## 4H-SiC (space group P63mc), Pt on C's site, 4H polytype, quasi-cubic (k) C site, neutral
r2SCAN results
Pt–Si interatomic distance (3 closest Si neighbours): 2.26 Å
Pt–Si stretching force constant for the 3 nearest Si neighbors: 13.0 eV/Å²
distance between Pt and its 4th closest Si neighbour: 2.30 Å
spring constant along the line from platinum to the 4th closest silicon atom: 12.2 eV/Å²